hexagonal Nb3 Ni1 Se6 [P6_322]
functional: r2SCAN
remark: not the ground state
average DOS within approximately ±0.4 eV of the Fermi level: 0.473 states/eV per atom
spin polarization near the Fermi level: 5.06 %
highest spin magnetic moment among all atomic sites: 1.134 Bohr magnetons

tetragonal Cd3 S4 Sn1 [P4/mmm], V_S^{0} (next to 5 Cd and 1 Sn), 32-site supercell
functional: HISS
average DOS within approximately ±0.4 eV of the Fermi level: 0.088 states/eV per atom

trigonal C1 Sc2 [P-3m1], Ge_C, 25% Ge-doped
functional: HSE06
average DOS within approximately ±0.4 eV of the Fermi level: 0.601 states/eV per atom

tetragonal Ag1 La2 Pt3 Sn4 [P-4m2], V_Sn^{0} (site 1 of 3), 30-site supercell
functional: PBEsol
average DOS within approximately ±0.4 eV of the Fermi level: 0.522 states/eV per atom

tetragonal Ag1 Cu2 S4 Ti1 [I-42m]
functional: HSE12s
average DOS within approximately ±0.4 eV of the Fermi level: 0.556 states/eV per atom

ScPd12Sn3 [P4/mmm], neutral Sc-on-Pd antisite (site 3 of 5), 32-atom cell
functional: r2SCAN
average DOS within approximately ±0.4 eV of the Fermi level: 0.381 states/eV per atom

rhombohedral Al2 Bi1 O6 Ti1 [R3], Zr_Ti, site fraction 1/4
functional: BEEF-vdW
average DOS within approximately ±0.4 eV of the Fermi level: 0.239 states/eV per atom
spin polarization near the Fermi level: 92.40 %
total magnetic moment per cell: 4 Bohr magnetons
highest spin magnetic moment among all atomic sites: 1.111 Bohr magnetons

LaRh6Sn4 [P-6m2], Sb substituting for Sn (9-fold site), 1 in 12
functional: HSE06
average DOS within approximately ±0.4 eV of the Fermi level: 0.307 states/eV per atom